Calculated properties

Q: What does hybrid DFT (HSE06) give for holes in MgSiO3 in Pbca (remark: The holes are so heavy that they may hop rather than move in bands, which the calculation assumes)?
A: The S (900 K, doping 1e+18 cm⁻³) is 798 μV K⁻¹, the S (900 K, doping 1e+19 cm⁻³) is 599 μV K⁻¹, the S (900 K, doping 1e+20 cm⁻³) is 401 μV K⁻¹ and the S (900 K, doping 1e+21 cm⁻³) is 200 μV K⁻¹.

Task: estimate the HSE06 + SOC result for holes in Na2PdH4 in I4/mmm, no. 139.
Answer: S (900 K, doping 1e+18 cm⁻³) 833 μV K⁻¹, S (900 K, doping 1e+19 cm⁻³) 634 μV K⁻¹, S (900 K, doping 1e+20 cm⁻³) 436 μV K⁻¹ and S (900 K, doping 1e+21 cm⁻³) 242 μV K⁻¹

Q: What does r2SCAN + SOC give for electrons in Bi4As2S3 in P-3m1 (remark: The undoped crystal's own electrons and holes change the coefficient by 10 μV/K or more up to 10¹⁹ per cm³ at 300 K, up to 10²⁰ at 600 K and up to 10²⁰ at 900 K, and the second set's often at heavier doping and lower temperature too. Those values, of which some even have their sign reversed, hang on the gap, and on giving electrons and holes the same relaxation time. r2SCAN usually makes a gap too narrow. HSE06 gives these bands a gap of 0.10 eV)?
A: The S (900 K, doping 1e+18 cm⁻³) is 26 μV K⁻¹ and the S (900 K, doping 1e+19 cm⁻³) is 16 μV K⁻¹.

Task: estimate the r2SCAN + SOC result for electrons in WMo2Te4Se2 in P3m1, no. 156 (remark: The undoped crystal's own electrons and holes change the coefficient by 10 μV/K or more up to 10¹⁸ per cm³ at 600 K and up to 10¹⁹ at 900 K, and the second set's often at heavier doping and lower temperature too. Those values hang on the gap, and on giving electrons and holes the same relaxation time. r2SCAN usually makes a gap too narrow. HSE06 gives these bands a gap of 0.71 eV).
Answer: S (900 K, doping 1e+21 cm⁻³) -85 μV K⁻¹

Task: estimate the HSE06 + SOC result for holes in Ba3Bi2O8 in R-3m, no. 166.
Answer: S (900 K, doping 1e+18 cm⁻³) 777 μV K⁻¹, S (900 K, doping 1e+19 cm⁻³) 579 μV K⁻¹, S (900 K, doping 1e+20 cm⁻³) 383 μV K⁻¹ and S (900 K, doping 1e+21 cm⁻³) 202 μV K⁻¹

Task: estimate the r2SCAN + SOC result for electrons in Bi4Te3S3 in R3m, no. 160 (remark: The undoped crystal's own electrons and holes change the coefficient by 10 μV/K or more up to 10¹⁹ per cm³ at 300 K, up to 10²⁰ at 600 K and up to 10²⁰ at 900 K, and the second set's often at heavier doping and lower temperature too. Those values, of which some even have their sign reversed, hang on the gap, and on giving electrons and holes the same relaxation time. r2SCAN usually makes a gap too narrow. HSE06 gives these bands a gap of 0.03 eV).
Answer: S (900 K, doping 1e+18 cm⁻³) -6 μV K⁻¹ and S (900 K, doping 1e+19 cm⁻³) -16 μV K⁻¹

Task: estimate the HSE06 + SOC result for holes in potassium tetrabromopalladate in P4/mmm, no. 123.
Answer: S (900 K, doping 1e+18 cm⁻³) 802 μV K⁻¹, S (900 K, doping 1e+19 cm⁻³) 604 μV K⁻¹, S (900 K, doping 1e+20 cm⁻³) 406 μV K⁻¹ and S (900 K, doping 1e+21 cm⁻³) 208 μV K⁻¹

Task: estimate the HSE06 + SOC result for electrons in Sb4Se3 in R-3m, no. 166.
Answer: S (900 K, doping 1e+20 cm⁻³) -2 μV K⁻¹

Q: What does r2SCAN + SOC give for electrons in Ge2TeSe in Pmc21 (remark: The undoped crystal's own electrons and holes change the coefficient by 10 μV/K or more up to 10¹⁹ per cm³ at 600 K and up to 10²⁰ at 900 K, and the second set's often at heavier doping and lower temperature too. Those values, of which some even have their sign reversed, hang on the gap, and on giving electrons and holes the same relaxation time. r2SCAN usually makes a gap too narrow. HSE06 gives these bands a gap of 0.36 eV)?
A: The S (900 K, doping 1e+19 cm⁻³) is -16 μV K⁻¹.

Q: What does HSE06 + SOC give for holes in cadmium(II) oxide in P3m1, no. 156?
A: The S (900 K, doping 1e+18 cm⁻³) is 635 μV K⁻¹, the S (900 K, doping 1e+19 cm⁻³) is 586 μV K⁻¹, the S (900 K, doping 1e+20 cm⁻³) is 391 μV K⁻¹ and the S (900 K, doping 1e+21 cm⁻³) is 207 μV K⁻¹.

Task: estimate the HSE06 + SOC result for holes in C4H2KN3O in P2_1/c, no. 14 (remark: The holes are so heavy that they may hop rather than move in bands, which the calculation assumes).
Answer: S (900 K, doping 1e+18 cm⁻³) 820 μV K⁻¹, S (900 K, doping 1e+19 cm⁻³) 622 μV K⁻¹, S (900 K, doping 1e+20 cm⁻³) 423 μV K⁻¹ and S (900 K, doping 1e+21 cm⁻³) 219 μV K⁻¹

Q: What does HSE06 + SOC give for holes in TiRuIrIn in F-43m?
A: The S (900 K, doping 1e+18 cm⁻³) is 67 μV K⁻¹, the S (900 K, doping 1e+19 cm⁻³) is 86 μV K⁻¹ and the S (900 K, doping 1e+20 cm⁻³) is 144 μV K⁻¹.